| formula | symmetry | theory | theoretical band gap [eV] |
|---|---|---|---|
| W4HgS8 | R-3m | HSE06 | 0.12 |
| TiAs2O5 | P21 | HSE06 | 4.72 |